DFT results

sinoite (disilicon dinitride oxide), neutral N vacancy, 30-site supercell by mBJ → net spin magnetization integrated over the cell 1 μ_B, largest on-site spin moment 0.208 μ_B
InPS$_4$ (space group I-4), neutral interstitial H atom, 30-site supercell by DFT-PBEsol (remark: doubtful: the moment doesn't fit the electron count, so bands are partly filled on this k-mesh) → net spin magnetization integrated over the cell 0.778 μ_B, largest on-site spin moment 0.164 μ_B
Ga$_2$Se$_2$S (space group P1), As substitutional on Se (site 1 of 4), dopant: As, 25% by DFT (LDA) (remark: doubtful) → net spin magnetization integrated over the cell 0.000 μ_B, largest on-site spin moment 0.000 μ_B
Pb2ZrTiO6 (space group Amm2), N substituting for O (next to 2 Zr), 16.7% N by DFT (LDA) → net spin magnetization integrated over the cell 0.927 μ_B, largest on-site spin moment 0.600 μ_B
Hf2ZrSe6 (space group P-3m1), P substituting for Se (site 2 of 3), 4.17% P by rSCAN (remark: doubtful) → net spin magnetization integrated over the cell 0.013 μ_B, largest on-site spin moment 0.001 μ_B
In$_2$GaAlN$_4$ (space group P3m1), neutral Al vacancy, 32-site supercell by DFT (LDA) (remark: doubtful: the moment doesn't fit the electron count, so bands are partly filled on this k-mesh) → net spin magnetization integrated over the cell 2.669 μ_B, largest on-site spin moment 0.228 μ_B
Sr2HfTiO6 (space group I4/m), neutral Hf vacancy, 40-atom cell by PBEsol+U → net spin magnetization integrated over the cell 3.999 μ_B, largest on-site spin moment 0.360 μ_B
theta-Al2O3 (space group C2/m), N substituting for O (site 2 of 3), 16.7% N by DFT-PBEsol → net spin magnetization integrated over the cell 1 μ_B, largest on-site spin moment 0.520 μ_B
Al2GaInO6 (space group R3, rhombohedral), neutral interstitial Al, 40-atom cell by DFT-PBE (remark: doubtful) → net spin magnetization integrated over the cell 0.107 μ_B, largest on-site spin moment 0.023 μ_B
HfTiS4 (space group P-3m1), neutral Hf interstitial, 24-atom cell by LAK (remark: doubtful) → net spin magnetization integrated over the cell 0.316 μ_B, largest on-site spin moment 0.090 μ_B
ScGaN$_2$ (space group R-3m), neutral Sc vacancy, 28-site supercell by WC (remark: doubtful) → net spin magnetization integrated over the cell 0.122 μ_B, largest on-site spin moment 0.007 μ_B
alpha-Bi2SeO5 (space group Aem2), neutral Bi vacancy (site 2 of 3), 32-atom cell by DFT-r2SCAN → net spin magnetization integrated over the cell 1 μ_B, largest on-site spin moment 0.638 μ_B
Ge$_3$SiO$_8$ (space group C2), Bi substitutional on Ge (site 2 of 2), dopant: Bi, 16.7% by DFT-PBEsol → net spin magnetization integrated over the cell 1 μ_B, largest on-site spin moment 0.237 μ_B
InGaAlAs$_3$ (space group P1), neutral In-on-As antisite (site 3 of 6), 24-site supercell by DFT (LDA) → net spin magnetization integrated over the cell 0.000 μ_B, largest on-site spin moment 0.000 μ_B
Na$_2$Li$_2$TeSe (space group R3m), neutral Na vacancy (next to 6 Li, 3 Se and 1 Te), 24-site supercell by DFT-PBEsol (remark: doubtful: the moment doesn't fit the electron count, so bands are partly filled on this k-mesh) → net spin magnetization integrated over the cell 0.546 μ_B, largest on-site spin moment 0.093 μ_B
2H-silicon carbide, As substitutional on C, on 1 of 24 sublattice sites by DFT-r2SCAN (remark: doubtful) → net spin magnetization integrated over the cell 0.249 μ_B, largest on-site spin moment 0.004 μ_B
TiNbO$_4$ (space group I-4m2), Hf substitutional on Ti, on 1 of 5 sublattice sites by DFT-PBEsol → net spin magnetization integrated over the cell 3.005 μ_B, largest on-site spin moment 0.359 μ_B
Sn$_3$GeO$_8$ (space group C2/m), neutral Sn vacancy (site 2 of 2), 36-site supercell by PBE+D3(BJ) → net spin magnetization integrated over the cell 3.96 μ_B, largest on-site spin moment 0.475 μ_B
Sc$_4$Y$_2$O$_9$ (space group R3), neutral Y vacancy (7-fold site), 60-site supercell by r2SCAN+D3(BJ) → net spin magnetization integrated over the cell 3 μ_B, largest on-site spin moment 0.653 μ_B
thallium chloride (TlCl) (space group Cmcm), Se substitutional on Cl, on 1 of 12 sublattice sites by DFT-r2SCAN → net spin magnetization integrated over the cell 0.998 μ_B, largest on-site spin moment 0.359 μ_B
MgZnO$_2$ (space group P-4m2), Ag substitutional on Mg, on 1 of 8 sublattice sites by DFT (LDA) → net spin magnetization integrated over the cell 0.999 μ_B, largest on-site spin moment 0.315 μ_B
wurtzite InP (space group P63mc), Pb substituting for In, 1 in 18 by DFT-HSE06 → net spin magnetization integrated over the cell 1 μ_B, largest on-site spin moment 0.083 μ_B
Ba$_2$HF$_3$ (space group R3m), S substitutional on F (site 3 of 3), on 1 of 12 sublattice sites by vdW-DF2 → net spin magnetization integrated over the cell 1 μ_B, largest on-site spin moment 0.502 μ_B
Mo$_3$SSe$_4$Te (space group Cm), P substitutional on Se (site 1 of 4), on 1 of 12 sublattice sites by DFT-HSE06 (remark: doubtful) → net spin magnetization integrated over the cell 0.250 μ_B, largest on-site spin moment 0.043 μ_B
carbon dioxide (CO$_2$) (space group P3$_1$21), Al substitutional on C, on 1 of 18 sublattice sites by r2SCAN+D3(BJ) → net spin magnetization integrated over the cell 1 μ_B, largest on-site spin moment 0.093 μ_B
InGaN$_2$ (space group P3m1), neutral Ga vacancy (site 1 of 2), 32-site supercell by DFT-PBEsol (remark: doubtful: the moment doesn't fit the electron count, so bands are partly filled on this k-mesh) → net spin magnetization integrated over the cell 2.75 μ_B, largest on-site spin moment 0.446 μ_B
silica (SiO$_2$) (space group Ima2), N substitutional on O (site 3 of 3), dopant: N, 6.25% by r2SCAN+D4 → net spin magnetization integrated over the cell 1 μ_B, largest on-site spin moment 0.575 μ_B
Sc$_7$AlN$_8$ (space group C2/m), neutral Sc vacancy (site 1 of 4), 32-site supercell by DFT-r2SCAN (remark: doubtful: the moment doesn't fit the electron count, so bands are partly filled on this k-mesh) → net spin magnetization integrated over the cell 1.272 μ_B, largest on-site spin moment 0.244 μ_B
GeSiO4 (space group P21), Ga substituting for Si, 1 in 4 by PBE+D3(BJ) → net spin magnetization integrated over the cell 1 μ_B, largest on-site spin moment 0.126 μ_B
VNbO4 (space group I41md), neutral Nb vacancy, 36-atom cell by DFT-HSE06 → net spin magnetization integrated over the cell 7 μ_B, largest on-site spin moment 1.514 μ_B
Sc$_2$GaAlO$_6$ (space group R3), Ce substitutional on Sc (site 2 of 2), on 1 of 8 sublattice sites by rSCAN → net spin magnetization integrated over the cell 1 μ_B, largest on-site spin moment 0.937 μ_B
La3ScO6 (space group Amm2), F substituting for O (next to 5 La, 2 O and 1 Sc), 16.7% F by DFT-r2SCAN → net spin magnetization integrated over the cell 1 μ_B, largest on-site spin moment 0.182 μ_B